{"formula": "gaseous SiBr(NMe2)", "case": "name: bromo(dimethylamido)silicon", "xc": "ωB97M-V//ωB97X-D3(BJ)", "spin multiplicity of the ground state": 1}
{"formula": "gas-phase reaction MoI3 + SiH4 → MoHI2 + SiH3I", "xc": "PBE0-D3(BJ)", "remark": "not checked against measurements", "enthalpy of reaction at 298 K [kJ/mol]": 88.5, "molar reaction entropy Δ_rS_m at 298 K and 1 bar [J/(mol K)]": 40}
{"formula": "InGaZnO4 (amorphous, low density, 5.24 g/cm³)", "case": "O atom (bonded to 1 Ga and 3 Zn; 3.03 Å from the defect) at an O vacancy (charge 0; the missing O was bonded to 1 In, 1 Ga and 1 Zn; nearest metals Ga at 1.5 Å, Zn at 1.7 Å, In at 2.3 Å, Zn at 3.0 Å and Zn at 3.2 Å)", "xc": "LAK on r2SCAN geometries", "remark": "such values missed their lab check; a learned potential made the glass; the structure isn't a minimum in HSE06", "¹⁷O QCC (C_Q) [MHz]": 2.73}
{"formula": "low-cristobalite SiO2(101) with 4.9 single silanol groups per square nanometre", "case": "reaction O-HfI3* + H2O → O-HfI2(OH)* + HI (co-reactant's ligand exchange; following O-H* + HfI4 → O-HfI3* + HI; the grafted Hf is bonded to one O and one OH of the surface), cell cross-section 1.63 nm² parallel to the surface", "xc": "transition-state theory on r2SCAN+rVV10", "remark": "this method missed its lab check on barriers; the products lie above the transition state", "log10 of the reaction rate per free site in s⁻¹ from the gas at 1 Torr and 300 °C": 4.2, "log10 of the reaction rate per free site in s⁻¹ from the gas at 1 Torr and 400 °C": 4.0, "log10 k (s⁻¹) for barrier crossing from the adsorbed state, 100 °C": 1.3, "log10 k (s⁻¹) for barrier crossing from the adsorbed state, 200 °C": 3.8, "log10 k (s⁻¹) for barrier crossing from the adsorbed state, 300 °C": 5.4, "log10 k (s⁻¹) for barrier crossing from the adsorbed state, 400 °C": 6.6}
{"formula": "amorphous In-Ga-Zn oxide (In:Ga:Zn = 2:1:1)", "case": "O atom (of a hydroxyl; neighbours Zn at 2.06 Å (which has 5 O), Ga at 2.08 Å (5 O), In at 2.12 Å (6 O); H at 0.997 Å; 1.0 Å from the defect) at interstitial H (charge +1; as a hydroxyl; nearest metals Zn at 2.5 Å, Ga at 2.5 Å, In at 2.6 Å, Ga at 2.7 Å and In at 2.8 Å), 1 eV broadening, energy scale calibrated to ZnO's measured peak", "xc": "r2SCAN with half a core hole", "remark": "not checked against measurements; a learned potential made the glass", "σ_abs at the only O K-edge peak [Mb]": 1.75}
{"formula": "bare non-crystalline Al2O3", "case": "Al atom (in C2H6Al; bonded to 2 C, and to 2 O of the surface) of reacted AlMe2Cl (split into C2H6Al (on Al and O) and Cl (on Al)), 0.90 nm⁻² coverage", "xc": "r2SCAN ΔSCF on r2SCAN+rVV10 geometries", "remark": "not checked against measurements; one small patch, and a learned potential made the glass; other products may be lower", "Al 2p3/2 core-level shift (CLS) referenced to Al coordinated by 2 C and Cl in the free AlMe2Cl molecule [eV]": -0.43, "initial-state part of the Al 2p3/2 shift (relative to Al bonded to 2 C and Cl in gaseous AlMe2Cl) [eV]": 0.52, "final-state (screening) part of the Al 2p3/2 shift (relative to Al bonded to 2 C and Cl in gaseous AlMe2Cl) [eV]": -0.95}
{"formula": "gas-phase dissociative electron attachment e⁻ + Co(OMe)2 → Co(OMe) + OCH3⁻", "xc": "B2GP-PLYP-D3(BJ)//ωB97X-D3(BJ)", "remark": "not checked against measurements; a ground state's spin is unsure", "thermochemical threshold at 0 K [eV]": 2.57}
{"formula": "gas-phase reaction BCl2(OiPr) → BHCl2 + Me2CO", "xc": "PBE0-D3(BJ)", "magnitude of the imaginary frequency at the transition state [cm-1]": 189, "r‡(C···H), breaking [angstrom]": 2.090, "r‡(B···O), breaking [angstrom]": 1.612, "interatomic distance between boron and hydrogen in the transition state, for the bond that forms [angstrom]": 1.222}
{"formula": "gas-phase reaction InH2(SMe) → InH2 + SMe", "xc": "a collision-limit estimate on ωB97M(2)//PBE0-D3(BJ)", "remark": "not checked against measurements", "upper bound on log10(k∞/s⁻¹) at 200 °C": -16.3, "upper bound on log10(k∞/s⁻¹) at 300 °C": -10.4, "upper bound on log10(k∞/s⁻¹) at 400 °C": -6.3}
{"formula": "yttrium- and gadolinium-doped Pca2_1 HfO2 with the two dopants on 6.25% and 6.25% of the cation sites respectively and 3.12% of the O sites vacant for charge compensation", "case": "fully relaxed Hf28Y2Gd2O62 supercell, one special quasi-random structure", "xc": "r2SCAN+rVV10", "mean Y charge state from Bader partitioning, positive for electron loss [e]": 2.25, "mean Hf charge state from Bader partitioning, positive for electron loss [e]": 2.72, "mean Gd charge state from Bader partitioning, positive for electron loss [e]": 2.20, "mean O charge state from Bader partitioning, positive for electron loss [e]": -1.37}
{"formula": "fcc Al", "case": "migration of the He interstitial, path: the lowest for long-range travel", "xc": "r²SCAN", "migration energy ΔE_m [eV]": 0.12}
{"formula": "bcc Mo(110) / bcc W(110) junction", "case": "listed from the bottom up, strained by up to 0.3%, each crystal's close-packed rows turned from the last one's by 32°", "xc": "PBEsol+SOC + Landauer transport", "remark": "the same calculation in r2SCAN missed its lab check; an idealized interface", "Sharvin-corrected specific resistance [fΩ m²]": 1.48, "average reflection probability R for electrons incident from the lower Mo side [%]": 66.9, "electron reflection coefficient R (mean), top W side incidence [%]": 48.1, "G/A (Landauer) [×10¹⁵ S/m²]": 0.3897}
{"formula": "interfacial Sn in the Cu(111)/N-TaN(0001) coincidence interface (N-terminated TaN, WC structure type)", "case": "1 solute per 0.66 nm², 4:3 surface unit cell match, twist angle 30°, TaN strain -0.6% and -0.6%", "xc": "r²SCAN", "remark": "this method missed its lab check; an idealized interface, with no sites tried inside the TaN; may not be fully relaxed; the fracture surfaces are metastable", "effect of solute on work of separation, per solute atom, Rice-Wang (positive = cohesion-enhancing, negative = embrittling), TaN-side fracture surface carrying the solute [eV]": -2.01, "areal change in work of separation caused by the solute (negative if embrittling), solute on the TaN fracture surface [J m-2]": -0.48}
{"formula": "the gas-phase abstraction TiCl4 + SiCl3 → TiCl3 + SiCl4", "xc": "ωB97X-D3(BJ)", "Ti Hirshfeld charge (first product) [e]": 0.49, "length of the new silicon–chlorine bond in the second reaction product [angstrom]": 2.02, "BO_Mayer(Si–Cl) of the new bond in product 2": 1.25, "Hirshfeld partial charge q(Si) in the second product [e]": 0.34}
{"formula": "(NH2 + H)/Si(100)-(2×1) (one pair per dimer, all NH2 on one side of the row)", "case": "Cl atom (bonded to Si; Cl-Si 2.08 Å) of intact adsorbed SiH2Cl2, 0.85 nm⁻² coverage", "xc": "r2SCAN ΔSCF on r2SCAN+rVV10 geometries", "remark": "not checked against measurements; at best metastable, as a reacted form is lower", "ΔBE(Cl 2p3/2) vs. Cl bonded to Si in SiH2Cl2(g) [eV]": -2.65, "Cl 2p3/2 XPS shift due to initial-state effects, relative to Si-bound Cl in SiH2Cl2 vapor [eV]": -1.08, "final-state contribution to the Cl 2p3/2 core-level shift relative to Cl bonded to Si in gas-phase SiH2Cl2 [eV]": -1.57}
{"formula": "gas-phase dissociation AlMePh → AlPh + CH3", "xc": "CCSD(T)//ωB97X-D3(BJ)", "remark": "not checked against measurements", "0 K bond dissociation energy [eV]": 1.85}